Simulation summary

We ran PBEsol on triclinic ScInSiGeO<sub>7</sub> (P1) (-1.2% (001) biaxial strain) and found that its calculated E<sub>g</sub>^dir is 3.380 eV.

When orthorhombic ordered Ga<sub>0.5</sub>Al<sub>0.5</sub>Sb<sub>0.75</sub>As<sub>0.25</sub> (Fmm2) is calculated with PET-OMat-S (machine-learned potential) (remark: without LO-TO splitting), the top zone-centre optical mode is 327 1/cm.